{"compound": "polar orthorhombic (Pca21) Hf0.75Zr0.25O2 with Ca on 6.25% of the cation sites and compensating vacancies on 3.12% of the O sites", "system": "stress-free, one quasi-random Hf23Zr7Ca2O62 cell", "method": "r2SCAN+rVV10", "mean Born effective charge of Ca [e]": 2.54, "mean Born effective charge of Hf [e]": 5.16, "mean Born effective charge of Zr [e]": 5.25, "mean Born effective charge of O [e]": -2.59}